Calculated properties

According to rev-vdW-DF2, CsAgCl₄ in C2/c has a net magnetic moment μ of 0.00 μB/atom. According to r²SCAN, L21 Ni₂MnGe has a volume of 12.0 Å^3/atom. According to r2SCAN+rVV10, CdAsP in C2 has a volume of 23.4 Å^3/atom. At the HSE06 level, HfO2 in P42/nmc shows a net magnetic moment μ of 0.00 μB/atom. At the G0W0 from r2SCAN level, zincblende Ge₀.₅Si₀.₅ shows a p-type Fermi surface complexity factor Nv*K* from G0W0 of 2.3, a G₀W₀ quasiparticle hole mass in the direction of smallest mass of 0.32 m₀, a G0W0 hole effective mass along the heaviest direction of 0.32 m₀, an assured Nv*K* for holes from single-shot GW of 2.3 and an assured m*_DOS,h (G₀W₀) of 0.56 m₀. According to r²SCAN, a (310) slab of A15 Nb₃Ge in Pm3̄n has a γ_surf of 2.16 J/m2. At the r²SCAN level, Rb₂Mn₃O₄ in C2/c shows a density of 4.67 g/cm3, an E_compound − E_competing phases of 7 meV per atom and an energy of cohesion of 4.25 eV per atom. According to r²SCAN, La₅AsTe₄ in Immm has a minimum over directions of the r2SCAN phonon-limited resistivity ρ at 300 K of 26.18 micro-ohm cm, a resistivity ratio of the least conductive to the most conductive direction at the r2SCAN level of 1.09, a phonon-limited resistivity at 77 K from the Ziman formula (r2SCAN) of 5.77 micro-ohm cm, a phonon-limited (1/ρ)(dρ/dT) at T = 300 K from r2SCAN of 0.344 % per K, a Drude relaxation time at 300 K (r2SCAN) of 9.2 fs and a ħω_p (r²SCAN) of 4.39 eV. According to r²SCAN, SrMg₄Tl₂ in P4₂/mnm has a computed bandgap of 0.00 eV. At the Boltzmann transport with scattering in proportion to the density of states (r2SCAN's bands fitted to HSE06's, with spin-orbit coupling) level, wolframite-type ZnWO₄ (temperature: 900, bands: hse06, doping: 19) shows a Seebeck coefficient α at 900 K for 10¹⁹ cm⁻³ electron doping with relaxation time τ ∝ 1/DOS of -441 μV/K and a S (p = 10¹⁹ cm⁻³, T = 900 K, 1/τ ∝ DOS) of 621 μV/K. According to r²SCAN, SrNi₅P₂ in Immm has a computed bandgap of 0.00 eV. At the r2SCAN, without spin-orbit coupling, over all directions level, orthorhombic CaZrO₃ in Pnma shows a conduction-band effective mass of 1.00 m₀. According to HSE06, MgGe₂O₃ in Pnma has a computed direct band gap of 2.73 eV. According to HSE06+D3, Ag₂GeTe₂S in Cmc2₁ has a volume of 26.5 Å^3/atom. According to r²SCAN, a (201̄) slab of Y₂Hf₂N₃ in C2/m has an E_vac − EF of 3.04 eV. At the DD-RSH-CAM with spin-orbit coupling level, wurtzite ZnS in P63mc shows a computed bandgap of 4.03 eV. As measured, it has a band gap of 3.91 eV (2H, 2 K, gap at Gamma). At the r²SCAN level, TiNbSbO₆ in P1̄ shows an incompressibility of 114 GPa. According to HSE06, Zn3Se2S in Cc has a net magnetic moment μ of 0.00 μB/atom. At the the Bethe-Salpeter equation (on r2SCAN's bands) level, ordered Cs₀.₅Li₀.₅F in C2/c shows a BSE binding energy of the lowest singlet exciton of 1.630 eV, an E(S1) − E(T1) of 271.1 meV, a lowest bright exciton oscillator strength for optimally polarised light of 3.2 per nm³, a total oscillator strength of the lowest bright exciton of 1.07 per nm³, an energy of the first non-dark singlet exciton relative to the lowest singlet of 0.000 meV and an E(first bright exciton) − E(S1) of 0.000 meV. According to a photodiode's simulation (drift-diffusion, with HSE06's gap and AMSET on r2SCAN's bands), o-Zr₃N₄ has a photodiode f_3dB of 9.10 GHz, a bandwidth-efficiency product (BEP) of 8.88 GHz, a saturation current density J_sat of 8281.6 A/cm² and a quantum efficiency η at λ = 430 nm of 98 %. According to r²SCAN, Ir₂Be₂Al in P4/mbm has a density of 12.55 g/cm3, an E_compound − E_competing phases of 95 meV per atom, an energy of cohesion of 5.78 eV per atom and a DOS at the Fermi level of 0.30 per eV per atom. According to r²SCAN, WMn₃B₄ in Pm has a net magnetic moment μ of 0.90 μB/atom. According to r²SCAN, a (213̄0) slab of LaMn₂Ni₃ in P6/mmm has an E_vac − EF of 3.25 eV. According to r²SCAN, wurtzite-derived Zn₃MoN₄ (remark: without LO-TO splitting) has a highest Γ-point phonon frequency of 848 1/cm. According to HSE06, Cu2MgSnS4 in I-42m has a computed direct band gap of 1.51 eV and a computed SOC-corrected band gap of 1.50 eV. In experiments on Cu2MgSnS4 (I-42m), the band gap is 1.6 eV. According to anisotropic Eliashberg theory in PBEsol, As₃Se₂ in R3̄m has a critical temperature within the anisotropic Migdal–Eliashberg formalism of 1.7 K. According to HSE06, Mg₂ZnS₃ in Cc (temperature: 300) has a lattice contribution to the thermal conductivity at 300 K, maximum over all directions (Boltzmann transport, HSE06) of 13.94 W/m·K, an average isotopically pure lattice thermal conductivity at 300 K (BTE, HSE06) of 13.29 W/m·K, a relative contribution of four-phonon processes to the scattering of heat-carrying modes at 300 K, from the Boltzmann transport equation with HSE06 of 8.0 %, a Λ at κ_cum/κL = 0.5 (HSE06 phonon BTE, 300 K) of 110.0 nm, a lattice thermal conductivity along the a axis at 300 K from the Boltzmann transport equation with HSE06 of 13.44 W/m·K and a κph,b (300 K, HSE06 BTE) of 11.61 W/m·K. According to PBEsol, a (112̄1) slab of Sc₆MnBi₂ in P6̄2m (NM calculation) has a γ_surf of 1.26 J/m2. At the r2SCAN+U level, Cu₂NiTeO₆ in Ibca shows a shear elastic modulus of 64 GPa and a Young modulus of 171 GPa. At the an optimally tuned hybrid level, Nd3AgGeSe7 in P63 (remark: 4f levels left out) shows a computed bandgap of 2.49 eV. According to r2SCAN's bands fitted to HSE06's (with spin-orbit coupling), chalcopyrite AgAlS2 in I-42d has an energy gap Eg of the band structure used, at the HSE06+SOC level of 3.15 eV. At the r²SCAN level, Ti3Ge in P63/mmc (no spin) shows a volume of 15.9 Å^3/atom.